{"formula": "IrTa3Zr2", "sg": "No. 194", "case": "Ta_{Ir}^{0}, supercell of 36 atoms", "xc": "r2SCAN", "remark": "doubtful: the average over energy may be far from the value at the Fermi level itself, and can even change the other way", "N(E) within ~0.4 eV of E_F [states/eV per atom]": 0.708}
{"formula": "CuAu14Ge", "sg": "No. 38", "case": "Cu_{Au}^{0} (site 2 of 7), 32-atom supercell, referenced to the pure elements", "xc": "r2SCAN+SOC", "remark": "doubtful: it includes the strain energy of another functional's geometry", "ΔE_f [eV]": 0.10}
{"formula": "TiAu4", "sg": "C2/m", "case": "Ru substituting for Ti, 1 in 6", "xc": "r2SCAN", "unit-cell parameter a [Å]": 9.209, "unit-cell parameter b [Å]": 4.003, "c lattice constant [Å]": 6.508, "average bond length at the dopant site (12 nearest neighbors) [Å]": 2.884, "volume change per atom [%]": 0.141}
{"formula": "InAg5F8", "sg": "No. 82", "case": "Va_{Ag}^{0} (4-fold site), supercell of 28 atoms", "xc": "PBEsol", "total spin magnetic moment of the cell [μ_B]": 1, "highest spin moment of any atom [μ_B]": 0.428}
{"formula": "Al3Co4Ti2", "sg": "No. 164", "case": "Sn_{Al} (14-fold site), substitution level 1/12", "xc": "PBEsol", "remark": "doubtful: the average over energy may be far from the value at the Fermi level itself, and can even change the other way", "electron spin polarization in an energy window around E_F [%]": 14.41}
{"formula": "(1 0 0)-oriented tetragonal yttrium oxide chloride surface", "case": "7.7 Å thick", "xc": "optB88-vdW", "remark": "doubtful: it includes the strain energy of another functional's geometry", "specific surface energy [J/m^2]": 0.97}
{"formula": "WTa4C2N3", "sg": "No. 156", "case": "Va_{N}^{0} (site 1 of 3), 40-atom supercell, referenced to the pure elements", "xc": "r2SCAN", "ΔE_f [eV]": 4.42}
{"formula": "Hf5ScN6", "sg": "No. 12", "case": "Va_{N}^{0} (site 2 of 2), supercell of 36 atoms", "xc": "r2SCAN", "N(E) within ~0.4 eV of E_F [states/eV per atom]": 0.288}
{"formula": "Ac4KCs3Cl16", "sg": "No. 166", "xc": "PBEsol", "calculated band gap [eV]": 3.68}
{"formula": "GaIn4P2As3", "sg": "No. 5", "xc": "r2SCAN", "unit-cell parameter a [Å]": 13.23, "unit-cell parameter b [Å]": 5.939, "c lattice constant [Å]": 9.370}
{"formula": "Cu2LiSi", "sg": "No. 225", "case": "Cd_{Cu}, substitution level 1/16", "xc": "HSE06", "remark": "doubtful", "substitutional energy [eV]": 1.05}
{"formula": "Pt2Ni5Ga2", "sg": "C2/m", "case": "(100) surface, 10.5 Å film", "xc": "WC", "calculated band gap [eV]": 0.00}
{"formula": "CaAuAs", "sg": "P63mc", "case": "(11-20) surface, 11.0 Å film", "xc": "PBEsol", "calculated band gap [eV]": 0.53}
{"formula": "LuZnSn2", "sg": "P4/nmm", "case": "(100) surface, 6.4 Å film", "xc": "r2SCAN+SOC", "work function φ [eV]": 4.35}
{"formula": "(1 0 0)-oriented RhWNb6 surface", "sg": "No. 139", "case": "9.1 Å thick", "xc": "r2SCAN+SOC", "work function φ [eV]": 4.38}
{"formula": "Ni3AsS", "case": "(010) film, thickness ≈ 13 Å, indices referred to the ordered cell, Se substituted for the outermost S", "xc": "GAM", "calculated band gap [eV]": 0.00}
{"formula": "(1 0 1)-oriented ZrCu2F8 surface", "sg": "No. 97", "case": "4.7 Å thick", "xc": "r2SCAN", "ionisation energy [eV]": 7.51}
{"formula": "Al2IrLa", "sg": "No. 160", "xc": "LDA", "N(E) within ~0.4 eV of E_F [states/eV per atom]": 0.704}
{"formula": "Sr2SbSnAs", "sg": "P-1", "case": "neutral Sr-on-Sb antisite, 30-atom cell, from the pure elements", "xc": "PBEsol", "ΔE_f [eV]": 0.84}
{"formula": "GaNi3Te2", "case": "Sn_{Ga} in a sheet, 25% Sn substitution", "xc": "HSE12s", "N(E) within ~0.4 eV of E_F [states/eV per atom]": 0.408}
{"formula": "Co2FeSi", "sg": "Fm-3m", "case": "Sb substituting for Co, 1 in 16", "xc": "N12", "N(E) within ~0.4 eV of E_F [states/eV per atom]": 1.237, "electron spin polarization in an energy window around E_F [%]": -67.66, "highest spin moment of any atom [μ_B]": 2.611}
{"formula": "Ni4CaO8", "sg": "No. 166", "case": "Si_{Ni} (site 2 of 2), substitution level 1/8", "xc": "PBEsol", "N(E) within ~0.4 eV of E_F [states/eV per atom]": 0.547, "electron spin polarization in an energy window around E_F [%]": 42.26, "total spin magnetic moment of the cell [μ_B]": 3.77, "highest spin moment of any atom [μ_B]": 1.199}
{"formula": "Cd3Zn2TeSe4", "sg": "Cm", "xc": "WC", "remark": "doubtful", "hole effective mass (harmonic mean over directions) [m_0]": 0.180}
{"formula": "(0 1 0)-oriented Na3H2I surface", "sg": "No. 71", "case": "9.4 Å thick", "xc": "WC", "E_vac − E_CBM [eV]": 1.10}